DFT results

Ti2CN in I41/amd, Ga on Ti's site, an ordered alloy by PBEsol on r2SCAN geometries (remark: not checked against measurements) -> heat of solution of gallium (references: bulk Ga and bulk Ti) 4.67 eV
protolytic elimination of HCl from ZrCl$_4$ + CH$_3$CH$_2$OH to form Zr(CH$_3$CH$_2$O)Cl$_3$ in the gas phase by ωB97M-V//ωB97X-D3(BJ) -> Eckart tunneling coefficient of the highest-lying transition state at 100 °C 1, Eckart tunneling coefficient of the highest-lying transition state at 200 °C 1, Eckart tunneling coefficient of the highest-lying transition state at 300 °C 1, Eckart tunneling coefficient of the highest-lying transition state at 400 °C 1
H$_2$O$_2$* → 2 OH* step on the Ir(111) surface at an EtCp precoverage of 1.9 per nm², 1.61 nm² of surface per periodic cell by r2SCAN+rVV10//rev-vdW-DF2 (remark: the same calculation in rev-vdW-DF2 missed its lab check on clean surfaces' barriers; it binds differently on the clean surface; the clean surface's cell may differ in width) -> ΔE$_{TS}$ relative to the clean surface (gas-phase reference for both) -0.09 eV
the reaction MoO2(acac)2* → MoO2(acac)* + acac* on Mo(321) precovered with 5.4 CO per nm², 1.67 nm² cell, acac: acetylacetonate by rev-vdW-DF2 (remark: this method missed its lab check on clean surfaces' barriers; the surface itself rearranges; the layer rearranges into a higher form than its reference, and a lower one may exist; DFT didn't follow the whole path) -> transition-state energy relative to the adsorbed reactant 0.75 eV, TS energy vs. gas-phase reactant -4.20 eV
(101)-oriented alpha-cristobalite SiO$_2$ with 4.9 Q3 Si-OH surface sites per nm², band of the bend of OH bonded to Hf and Si (one mode per cell) at the reacting site before the step O-HfCl3* + H → O-HfCl2* + HCl (earlier: HfCl4 binds at O-H and loses Cl as HCl), cell covering 1.6 square nanometres by PBEsol (remark: such values missed their lab check in r2SCAN+rVV10) -> harm. freq. 1152 cm^-1
InAlP2 (P-4m2) with Mg on 12.5% of the Al sites (1.4×10²¹ cm⁻³), ordered alloy, periodic array of neutral dopants, at the undoped r2SCAN lattice, no spin-orbit coupling by r2SCAN (remark: the same calculation in HSE06 missed its lab check) -> hole optical effective mass 0.727 m₀, unscreened free-carrier plasma energy 1.61 eV
clean (10$\bar{1}$0)-oriented GaN surface, Cl atom (bonded to N of the surface) of reacted Cl2 (split into Cl (on N) and Cl (on Ga)), adsorption density 1.01 nm⁻² by r2SCAN on r2SCAN+rVV10 geometries (remark: other products may be lower; less sure, as electrons probably drifted into a level that the hole pulls down) -> net Bader charge of the core-ionized chlorine atom, core-hole charge included 0.34 e, adsorbate Bader electron gain in the core-hole state (overstates charge transfer) 0.55
HfF$_4$ surface with ($\bar{1}$11) orientation, reaction Hf(CH3)3* + F* → Hf vacancy + HfF(CH3)3(g) at a top Hf atom (originally bonded to 6 F), simulation cell with a 1.78 nm² cross-section parallel to the surface by ωB97M-V//r2SCAN+rVV10 (remark: not checked against measurements) -> ΔE$_{des}$ of the etch product 2.15 eV
hydroxylated monoclinic-phase ZrO$_2$(001) at 7.5 bridging OH per nm², reaction O-H* + Ti(NMe2)4 → O-Ti(NMe2)3* + HNMe2 (first ligand exchange), calculated in a cell of 1.07 square nanometers by r2SCAN+rVV10 -> ZPE(separated products) − ZPE(separated reactants) 0.03 eV
gas-phase reaction of Al(CH$_3$)$_2$Cl with CH$_3$C(O)OH to form Al(CH$_3$C(O)O)(CH$_3$)Cl by proton transfer and CH$_4$ elimination by ωB97X-D3(BJ) -> entropy of the singlet transition state relative to the separated reactants at 298 K and 1 bar -189.7 J/(mol K), ZPVE term in the enthalpy barrier for the singlet channel with respect to infinitely separated reactants -3.2 kJ/mol
O interstitial near where Al$_2$O$_3$ meets the (0001) face of GaN, 2.2 Å into the GaN from interface 1, the Ga face, (0001), of GaN against Al2O3, bonded to 4 Ga at charge +2, bonded to 3 Ga at charge -2 by r2SCAN (remark: one site in one model; shallow levels aren't counted; includes a wider rearrangement of the stack; the defect moves or rebonds away from this site; its depth differs with its charge) -> most stable defect charge state with the Fermi energy at the valence-band maximum of GaN 2 e, stable charge q at the GaN conduction-band edge Fermi level position -2 e
beta-Ga$_2$O$_3$, complex formed by Li incorporated on the Ga sublattice and Ca incorporated on the Ga sublattice (LiGa–CaGa), charge 0, spin 1/2, on the Ga site with 4 O at a mean 1.84 Å and the Ga site with 6 O at a mean 2.00 Å, about C1 symmetry, nucleus: O with 1 O at 1.31 Å, 1 Li at 1.92 Å and 1 Ga at 2.00 Å, 1.31 Å from the atom with the most spin by DD-PBE0 on HSE06 geometries -> isotropic part of the ¹⁷O hyperfine tensor -42.1 MHz, anisotropic ¹⁷O hyperfine coupling constant b (A∥ = a + 2b) -76.9 MHz, ¹⁷O C$_Q$ -14.3 MHz, site spin magnetisation (Voronoi-cell integration) 0.425 electrons